First-principles data

When the (10-10) surface of YAu2In (P63/mmc) (12.2 Å film) is calculated with r2SCAN+SOC (remark: doubtful: it includes the strain energy of another functional's geometry), the specific surface energy is 1.4 J/m².
We ran BEEF-vdW on an intermetallic Mg2Sc3Pd4(10-10) slab (P-3m1) (7.9 Å slab) (remark: doubtful: it includes the strain energy of another functional's geometry) and found that its specific surface energy is 1.3 J/m².
When BaMgN4 (C2) is calculated with GGA-PBEsol, the density of states within about 0.4 eV of the Fermi energy is 0.522 states/eV per atom.
We ran optB86b-vdW on the tungsten palladium silicide WPdSi (Pnma) (remark: doubtful: it includes the strain energy of another functional's geometry) and found that its formation energy per atom is -0.2 eV atom⁻¹.